First-principles data

At the PBEsol ΔSCF on HSE06 geometries level, an O atom (bonded to 2 Si at 1.61 to 1.66 Å with an angle of 135°; 3.6 Å from the defect's centre; 0.5 Å into the Si from the interface) at a Si dangling bond (backed by three Si, a model of the Pb1 centre) with Sb in place of the Si (charge 0; 0.3 Å into the Si from the interface) in a stack of SiO2 on Si(001) (remark: atoms' shifts narrowly missed their lab check; one small model of the interface) shows an O 1s core-level shift relative to the same atom in the defect-free structure of 0.04 eV, an initial-state O 1s binding energy shift relative to the same atom in the defect-free structure of 0.06 eV and a final-state contribution to the O 1s core-level shift relative to the same atom without the defect of -0.02 eV. At the BEEF-vdW on rev-vdW-DF2 geometries level, an ordered monolayer of the thiol C6H5F9S (R-SH → RS* + ½ H2, R = 1H,1H,2H,2H-perfluorohexyl) on pristine (111) facet of Rh (remark: this kind of calculation missed its lab check) shows an energetically most favorable coverage on a per-molecule basis (out of 2.3, 2.68 and 3.22) of 3.22 molecules/nm². At the rev-vdW-DF2 level, an adsorbed molybdenum cluster of 3 atoms on single-layer WS2 (lowest form found, unreacted with the surface) (remark: the same calculation in r2SCAN+rVV10 missed its lab check) shows a binding energy per atom relative to isolated adatoms (positive = bound) of 2.04 eV. According to HISS, a two-Si-backed N dangling-bond trap near the Si3N4-on-Si(001) interface (1.6 Å into the amorphous Si3N4 from interface 2, total charge -1, reaction: N-H → bare N + H in a nearby bond) (remark: one path at one site in one model; the bonds that change differ from those named; the products have a lower arrangement; not checked against measurements) has an energy of the final state relative to the neutral passivated site alone and an electron at the conduction edge of Si of 2.67 eV. According to r2SCAN molecular dynamics, one impact of a neutral 50 eV Ar atom on Si(100)-(2×1):F with one F per dimer Si atom (incident at 75° from the normal, on a line that passes 1.24 Å from F 1.5 Å above the top and 0.74 Å from F 1.5 Å above the top, slab at 0 K, depths below the host's highest atom, negative above it) (remark: one trajectory, not a mean) has an instantaneous penetration depth of the projectile at 26 fs of -3.31 angstrom, an instantaneous penetration depth of the projectile at 30.2 fs of -3.17 angstrom, an instantaneous penetration depth of the projectile at 35.5 fs of -3.04 angstrom, an instantaneous penetration depth of the projectile at 43.7 fs of -3.05 angstrom, an instantaneous penetration depth of the projectile at 61.8 fs of -3.33 angstrom and an instantaneous penetration depth of the projectile at 80.1 fs of -3.83 angstrom. According to r2SCAN ΔSCF on r2SCAN+rVV10 geometries, a C atom (in C4HF6; bonded to 2 F and C, and to O of the surface) of reacted hexafluorobutadiene (turned into C4HF6 (with H from the slab, on Hf and O)) on hydroxylated monoclinic HfO2(001), with 7.6 bridging OH per nm² (coverage 0.95 per nm²) (remark: its lab check passed, but had no case like this; other products may be lower) has a C 1s core ionization energy (relative to the vacuum level of the surface with no adsorbate, calibrated using one experimental peak) of 296.67 eV. According to r²SCAN, a Ga atom (bonded to 4 O; 3.64 Å from the defect) at interstitial H (charge +1; as a hydroxyl; nearest metals Ga at 2.5 Å, Ga at 2.6 Å, Ga at 2.6 Å, Zn at 2.7 Å and In at 2.8 Å) in amorphous In-Ga-Zn-O (In:Ga:Zn = 2:3:1) (remark: such values missed their lab check; a learned potential made the glass) has a NQCC C_Q for Ga-71 of 15.5 MHz and a η (EFG) of 0.83. At the r2SCAN+rVV10 level, the reaction Si-O + HBr → Si-Br + H-O of one molecule with one Si-O bond in Hf2Si2O5N2 with an amorphous structure (at one 1.67 Å bond picked as typical, with the attacked Si bonded to 2 O and 2 N, and the leaving O to 2 Si at an angle of 129° to the bond, in the product) (remark: a learned potential made the glass; other bonds change too) shows a separation between the Si under attack and the departing O of 3.14 angstrom, a distance between the attacked Si and the Br of the molecule of 2.28 angstrom, a distance d(Br–H) between the molecule's Br and the H being transferred of 2.27 angstrom and a distance d(O–H) between the leaving and transferred atoms of 0.98 angstrom. At the rev-vdW-DF2 level, HCOOH on acac-precovered Mo(321) (1.8 acac/nm²) (1.67 nm² cell, acac: acetylacetonate) (remark: this method missed its lab check on clean surfaces; the layer has a lower arrangement that the search missed) shows a binding energy to the surface (negative if bound) of -1.76 eV. At the r²SCAN level, a Zn atom (bonded to 4 O; 3.04 Å from the defect) at two interstitial H from a split H2 (charge 0; as one H on metal and a hydroxyl; the metals nearest to either H are Zn at 1.6 Å, Zn at 1.7 Å, Zn at 2.5 Å, Zn at 2.5 Å and In at 2.7 Å) in In-Zn-O in the amorphous phase (In:Zn at. ratio 1:3) (remark: not checked against measurements; a learned potential made the glass; includes a lasting rearrangement of the glass; with the core hole its sign may differ) shows a Zn 1s binding energy shift in the initial-state approximation, relative to the Zn mean in the pristine film of 0.00 eV and an initial-state Zn 1s core-level shift (CLS) from the same atom's binding energy in the pristine structure of 0.33 eV. At the r2SCAN+rVV10 level, the reaction Si-C + HCl → Si-Cl + H-C of one molecule with one Si-C bond in a-SiC:H with 42 at.% H (modeled as Si40C44H60) (lowest found in a search over such bonds) (remark: this method missed its lab check on reaction energies; the glass is a bond-switching model) shows a ΔE_rxn (vs. free molecule + empty glass, negative = favourable) of -1.66 eV. According to r2SCAN+rVV10, a free-standing (001) film of 6 cation layers cut from polar orthorhombic (Pca21) Hf0.5Zr0.5O2 (polar axis c, Hf and Zr in alternate planes, 1×2 cell, with 2 × (OH⁻ added on the positive face and H⁺ added on the negative face), doped with 1 Be for Hf and 1 O vacancy per 53 Å² cell, dopants in the outermost cation layer at the polarization's negative face) (remark: not checked against measurements; includes a lasting rearrangement of the host) has an effective coordination number averaged over Be sites of 2.9, an average Be bond length of 1.538 angstrom, an average net Bader charge per Be atom of 1.72 e, a minimum Be–oxygen vacancy separation of 2.24 angstrom and a mean Δ(bond vector) far from dopants of 0.01 angstrom.